When undoped AlCuS2 (I-42d) is measured, the band gap is 3.6 eV (direct). Pd substituting for Al (PdAl) in chalcopyrite AlCuS2 (sublattice concentration 1/8) was studied in HSE06 (remark: doubtful: the run may have ended in a false, metastable or unconverged electronic or spin state), where its theoretical widest DOS gap near the Fermi level EF equals 2.181 eV, its theoretical HOMO-LUMO energy gap ΔEHL equals 0.000 eV, its net magnetic moment of the simulation cell (spin only) equals 1 Bohr magnetons and its largest atomic spin magnetic moment equals 0.428 Bohr magnetons.

A neutral Rh-on-Ag antisite (RhAg) in RhAg2Cl6 (R-3, #148) (36-site supercell) was studied in rVV10, where its DOS within ~0.4 eV of EF equals 0.697 states/eV per atom.

Within PBEsol, Cl substituting for Se (ClSe) (4-fold site) in CuScBaSe3 (Cmcm, #63) (sublattice concentration 1/18) is found to have a substitutional energy of 0.2 eV.

Within DD-r²SCANH, YK3Cl6 (R-3, #148) is found to have a theoretical bandgap of 8.9 eV.